Ta diffusion along the Σ13 (31-40)[0001] symmetric tilt grain boundary in hcp Ru by r²SCAN (remark: this method missed its lab check) → energy of substitutional Ta relative to the lowest-energy Ta configuration there 0.00 eV, relative energy of the substitutional Ta–vacancy pair on Ru sites, referenced to the most stable Ta state there 1.48 eV, relative energy of the Ta interstitial or interstitialcy, referenced to the most stable Ta state there 2.12 eV